## wurtzite boron phosphide
derived from the RPA on a second structure type (on r2SCAN's orbitals) results
absolute RPA energy difference from the rock-salt structure: 1216 meV/atom